crystal, symmetry, system, functional, remark, result
amorphous indium gallium zinc oxide with an atomic ratio of In:Ga:Zn = 1:1:4, -, "Zn atom (with a share of the trapped electrons; neighbours O at 1.98, 2.00 and 2.02 Å; nearest metal Zn at 2.52 Å; 1.86 Å from the defect) at an O vacancy (charge 0; the missing O was bonded to 4 Zn; nearest metals Zn at 1.5 Å, Zn at 1.8 Å, Zn at 1.9 Å, Zn at 3.2 Å and Zn at 3.3 Å)", HSE06 on r2SCAN geometries, such values missed their lab check; a learned potential made the glass, quadrupole coupling C_Q of ⁶⁷Zn -8.5 MHz; field-gradient asymmetry η 0.19
a (110) superlattice of rutile TiO2 and GeO2, -, "2 and 1 cation planes in turn, stress-free, space group Cmmm, the ideal rutile cell's axes a ≤ b, single domain at 0 K and fixed strain", DFT-LDA, the same calculation in r2SCAN+rVV10 missed its lab check; undoped rutile TiO2 comes out much too soft, mean static permittivity 91.6; static permittivity normal to the layers 37.1; static permittivity along a 53.3; static permittivity along b 53.3; static permittivity along c 168
hydroxylated (0001) surface of α-Al₂O₃ with a bridging OH density of 15.3 nm⁻², -, "N atom (in C12H30HfN3; bonded to 2 C and Hf; one of 3 alike) of the adsorbed product of the step O-H* + Hf(NEt2)4 → O-Hf(NEt2)3* + HNEt2, coverage = 0.73/nm2", PBEsol ΔSCF on r2SCAN+rVV10 geometries, "its lab check passed, but had no case like this; the product may have lower forms", "core-level N 1s binding energy (from the vacuum level of the adsorbate-free surface, calibrated to one measured line) 401.28 eV"
beta-LiAg, No. 221, -, RPBE, not checked against measurements, squared Drude plasma energy 51.0 eV²
clean Cu(111), -, "ordered monolayer of the carboxylic acid C12H25NO2 (R-COOH → RCOO* + ½ H2, R = 11-aminoundecyl), 3.64 molecules/nm², 1 per cell", rev-vdW-DF2, not checked against measurements, "reaction energy per molecule (from the uncoated surface and the gas, negative if favourable) -1.54 eV; reaction energy per area (from the uncoated surface and the gas, negative if favourable) -5.6 eV/nm²; work function of the uncoated surface 5.07 eV"
single Co atom on freestanding pristine monolayer WS₂ in the 1H phase, -, at its adsorption site, r2SCAN+rVV10, this method missed its lab check, distance from the sheet's mid-plane 2.52 Å
the reaction CH2CCH2* → CH2CCH* + H* on Ru(0001), -, -, optB88-vdW//rev-vdW-DF2, not checked against measurements, reaction energy (each species adsorbed separately) -0.38 eV
gas-phase dissociation HfCp2Me2⁻ → HfCp2Me⁻ + CH3, -, -, ωB97M-V//ωB97X-D3(BJ), not checked against measurements; more diffuse functions might bind the anion more; the ion is at best metastable, dissociation energy at 0 K 2.72 eV
a-SiO₂ terminated by OH at an areal density of 4.1 nm⁻², -, "band of the antisymmetric Si-O stretch of O bonded to two Si (one mode per cell) at the reacting site after the step O-H* + SiCl4 → O-SiCl3* + HCl, slab model with a cell area of 1.5 nm²", DFT (PBEsol), "not checked against measurements; one small patch, and a learned potential made the glass; the product may have lower forms", "infrared intensity (per cell, field normal to the surface) 290 km/mol"
the reaction SiH2I2* → SiHI2* + H* on Si-terminated tetragonal MoSi2(112) precovered with 12.1 O per nm², -, 1.24 nm² cell, r2SCAN+rVV10//rev-vdW-DF2, the same calculation in rev-vdW-DF2 missed its lab check on clean surfaces' barriers; the layer has a lower arrangement that the search missed; the surface itself rearranges; may include a further rebuilding of the surface, energy of the transition state relative to the gas-phase reactant 0.38 eV
Ne + Ni system (two neutral atoms in free space), -, "head-on approach along the lowest potential curve found, at the stated c.m. energy", scalar-relativistic PBE0, not checked against measurements, distance of closest approach (at 1000 eV) 0.4082 Å; distance of closest approach (at 3000 eV) 0.2655 Å
amorphous indium gallium zinc oxide with an atomic ratio of In:Ga:Zn = 2:1:1, -, "Ga atom (bonded to 5 O; 2.42 Å from the defect) at an O vacancy (charge +2; the missing O was bonded to 2 In, 1 Ga and 1 Zn; nearest metals In at 2.1 Å, Zn at 2.4 Å, Ga at 2.4 Å, In at 2.7 Å and In at 3.5 Å)", r2SCAN meta-GGA, such values missed their lab check; a learned potential made the glass; the structure isn't a minimum in HSE06, quadrupole coupling C_Q of ⁷¹Ga -19.9 MHz; field-gradient asymmetry η 0.80
amorphous In-Zn-O with In:Zn = 1:2, -, "O atom (bonded to 3 In and 1 Zn; 2.74 Å from the defect) at an O vacancy (charge +2; the missing O was bonded to 3 In and 2 Zn; nearest metals Zn at 2.2 Å, In at 2.4 Å, In at 2.4 Å, Zn at 2.4 Å and In at 2.6 Å)", r2SCAN meta-GGA, "not checked against measurements; a learned potential made the glass; without the cell's charged background, about 0.2 eV higher per unit of positive charge; with the core hole its sign may differ", initial-state O 1s binding-energy shift (relative to its element's mean in the defect-free film) 0.17 eV; initial-state O 1s binding-energy shift (relative to the same atom without the defect) 0.47 eV
water-induced Ge–Si bond scission in aqueous GeH₃-SiH₃ (a molecular model of SiGe), -, "neat H₂O, 3 added explicit H₂O, direct route other than the lowest-lying one located, no intermediate adduct", PBE0-D3(BJ)/SMD//B3LYP-D4, this method missed its lab check; ωB97M-V's barriers for Ge and SiGe are far above those from measured etch rates, Gibbs energy barrier at 25 °C (largest rise from the reactants or any minimum reached first) 191.2 kJ/mol
N + Ag system (two neutral atoms in free space), -, lowest unrestricted SCF solution located, scalar-relativistic r2SCAN, -, expectation value of S² (0.15 Å apart) 2.01; expectation value of S² (0.2 Å apart) 2.01; expectation value of S² (0.25 Å apart) 2.01; expectation value of S² (0.3 Å apart) 2.01; expectation value of S² (0.35 Å apart) 2.01; expectation value of S² (0.4 Å apart) 2.01
Ca₃Au, No. 62, "at the r2SCAN equilibrium geometry, lattice constants ordered c < a < b", r2SCAN meta-GGA, -, ballistic conductance per area (across the (111) plane) 0.341 ×10¹⁵ S/m²
"hydroxylated (-111) surface of monoclinic ZrO₂, with 4.5 bridging OH groups per nm²", -, "reaction O-H* + MoO2Cl2 → O-MoO2Cl* + HCl at a full inhibitor layer of trimethoxy(propyl)silane (bound by Si(nPr)(OMe)3 + H* → SiC5H13O2* + CH4O; 2.3 per nm²), less one molecule per cell,, cell footprint 1.33 nm², gas pressure set to 10 Pa", transition-state theory on optB88-vdW//r2SCAN+rVV10, not checked against measurements; an unconfirmed saddle; with estimated vibrations, "log10 of the net rate per site in s⁻¹, ignoring competing reactions (250 °C) 4.2; log10 of the net rate per site in s⁻¹, ignoring competing reactions (400 °C) 4.2; log10 of the net rate per site in s⁻¹, ignoring competing reactions (550 °C) 4.1"
polar orthorhombic ZrO₂ with Ge substituting for 6.25% of the cations, -, "coherently strained (111) film, 0% biaxial, disorder represented by one Zr₃₀Ge₂O₆₄ quasirandom cell, single ferroelectric domain, 1-axis long, 3-axis parallel to the fluorite-referenced polarization", r2SCAN+rVV10, -, clamped-ion piezoelectric constant e33 0.59 C/m²; internal-strain part of the piezoelectric constant e33 -2.58 C/m²; clamped-ion elastic constant C33 435 GPa
amorphous-phase InGaZnO₄, -, "In atom (bonded to 5 O; to 6 O without the defect; 3.27 Å from the defect) at an O vacancy holding one H (charge -1; as H on metal; the missing O was bonded to 2 In and 1 Zn; nearest metals In at 1.9 Å, Zn at 2.2 Å, In at 2.2 Å, Ga at 3.3 Å and Ga at 3.6 Å)", r2SCAN meta-GGA, "such values missed their lab check, which had only other elements; a learned potential made the glass; it may ionize in a larger cell; metals trap two of the electrons, and in HSE06 such forms are almost never as stable as charge +1; includes a lasting rearrangement of the glass", quadrupole coupling C_Q of ¹¹⁵In -176 MHz; field-gradient asymmetry η 0.69
3C-SiC, F-43m, "interstitial P, in the growth that favours it most, with chemical potentials relative to the elements of 0 eV for P", r2SCAN with HSE06 band edges, a lower state may be missing; an unsure finite-size correction; the guest may have taken a host atom's site; not checked against measurements, formation energy with Fermi level at valence band top (charge +5) 3.53 eV; formation energy with Fermi level at valence band top (charge +3) 4.79 eV
H₃PO₄ attack on a GaCl₂(H₂O)-SbH₂ cluster representing GaSb with Ga–Sb bond rupture in aqueous medium, -, "3 more waters included explicitly, 1 mol dm⁻³ etchant, proceeds directly with no adduct", PBE0-D3(BJ)/SMD//B3LYP-D4, this method missed its lab check; includes the metal's uptake of water; the metal may hold too few waters, "Gibbs energy of the reactant complex relative to the separated reactants (25 °C) -0.3 kJ/mol; Gibbs energy of the transition state relative to the separated reactants (Ga-O forms, Ga-Sb breaks and 2 H transfers, 25 °C) 98.8 kJ/mol; Gibbs energy of the product complex relative to the separated reactants (25 °C) 6.3 kJ/mol"
"EtI adsorbed on hydroxylated anatase TiO2(001), with 4.7 terminal OH per nm²", -, "adsorbed as the whole molecule, 0.78 per square nanometre", r2SCAN+rVV10, not checked against measurements; the real surface's reconstruction is left out, adsorption energy (negative if bound) -0.54 eV
extra Ga atom in FSG dielectric (SiOF) (7% F), -, "ensemble mean over amorphous models, lowest-energy site in each", r2SCAN+rVV10 on r2SCAN geometries, not checked against measurements; the glass is a bond-switching model; inside a band, transition level above valence band (+3/+1) -0.03 eV
HfAl, No. 63, 0.2 at% Hf above stoichiometry, r2SCAN + transition-state theory with r2SCAN vibrations, this method missed its lab check on diffusion in compounds; a lower path may exist, Arrhenius activation energy at 300 °C of the net-transport (not tracer) diffusivity of Al (along c) 2.40 eV; log10 of the net-transport (not tracer) diffusivity of Al in cm²/s at 100 °C (along c) -36.4; log10 of the net-transport (not tracer) diffusivity of Al in cm²/s at 300 °C (along c) -25.4; log10 of the net-transport (not tracer) diffusivity of Al in cm²/s at 400 °C (along c) -22.2; prefactor of the net-transport (not tracer) diffusivity of Al (along c) 6e-05 cm²/s; activation volume of the net-transport (not tracer) diffusivity of Al (along c) 0.57 atomic volumes
the gas-phase ion-pair formation e⁻ + GaCl(OEt) → Ga(OEt)⁺ + Cl⁻ + e⁻, -, -, ωB97M-V//ωB97X-D3(BJ), not checked against measurements, thermochemical threshold energy at 0 K 7.31 eV
"molecular O₂ trapped interstitially in an amorphous In/Ga/Zn oxide, In:Ga:Zn = 2:1:3", -, "charge -1, as a superoxide ion, with O bonded to Zn at 2.16 Å, In at 2.45 Å, and O bonded to Zn at 2.13 Å, In at 2.29 Å", r2SCAN meta-GGA, a learned potential made the glass, "O-O bond length 1.333 Å; highest harmonic wavenumber of the defect's atoms, with the host held 1139 cm-1; mean Bader charge of that O -0.42 e"
"Cl-terminated Si(100)-(2×1), one Cl per dimer atom", -, "etch step Cl(g) → Cl (on the site's own Si), with the surface's Ge-Si (the named bond) parted (the first reaction of Cl• near the Si-Ge back bond of (*Ge)(*Si)SiCl2; once the site has reacted with 1 Cl2; Ge in place of one of the site's Si neighbours), in-plane supercell area: 1.18 nm2", transition-state theory on r2SCAN+rVV10, this method missed its lab check on barriers; another bond may react more easily; includes the strain of a crowded layer; semilocal DFT tends to lower or remove radicals' barriers; the path was followed in a higher electronic state; the saddle may be that of another motion, "log10 of the rate constant of crossing the barrier in s⁻¹ (from the adsorbed state, 25 °C) 10.7; log10 of the rate constant of crossing the barrier in s⁻¹ (from the adsorbed state, 250 °C) 11.3; log10 of the rate constant of crossing the barrier in s⁻¹ (from the adsorbed state, 600 °C) 11.6"
gas-phase ion-pair formation e⁻ + IrCp(CO) → IrCp⁻ + CO⁺ + e⁻, -, -, ωB97M-V//ωB97X-D3(BJ), not checked against measurements; a ground state's spin is unsure, thermochemical threshold energy at 0 K 15.88 eV
the aqueous cleavage of the Si-O bond of Si(OH)3-OSi(OH)3 (a cluster model of SiO2) by acetic acid, -, "3 further explicit waters, etchant at 1 mol/L, associative path", ωB97M-V/SMD//B3LYP-D4, this method missed its lab check, electronic energy of the reactant complex relative to the separated reactants -63.3 kJ/mol; electronic energy of the first transition state relative to the separated reactants (Si-O forms) -17.1 kJ/mol; electronic energy of the first intermediate relative to the separated reactants (adduct) -22.8 kJ/mol; electronic energy of the second transition state relative to the separated reactants (H transfer) -3.3 kJ/mol; electronic energy of the second intermediate relative to the separated reactants (adduct) -11.0 kJ/mol; electronic energy of the third transition state relative to the separated reactants (Si-O breaks) 1.9 kJ/mol
an isolated pair of neutral Sr and In atoms, -, "lowest electronic state found, head-on collision, by centre-of-mass energy", scalar-relativistic r2SCAN, not checked against measurements, distance of closest approach (at 1 eV) 2.389 Å; distance of closest approach (at 3 eV) 2.174 Å; distance of closest approach (at 10 eV) 1.850 Å; distance of closest approach (at 30 eV) 1.531 Å; distance of closest approach (at 100 eV) 1.198 Å; distance of closest approach (at 300 eV) 0.933 Å
AlN(10-10) surface with each top-layer Al capped by one NH₂ and each top-layer N by one H, -, "band of the Al-N stretch of NH2 bonded to Al and Hf (mixed with the motion of the slab's own bonds; one mode per cell) at the reacting site after the step N-H* + Hf(NMe2)4 → N-Hf(NMe2)3* + HNMe2, slab model with a cell area of 0.9 nm²", r2SCAN+rVV10, noisy force constants; the product may have lower forms, Cartesian force constant between the bond's two atoms (along the bond) 11.9 eV/Å²; share of the named motion in the band 59 %
(10-14) surface of NiCl₂, -, "reaction Ni* + 2 Cl* + THF(g) → Ni vacancy + NiCl2(THF)(g) at a top Ni atom (originally bonded to 5 Cl), in-plane supercell area: 1.44 nm2", HSE06-D3(BJ)//r2SCAN+rVV10, not checked against measurements, overall reaction energy per atom removed 2.29 eV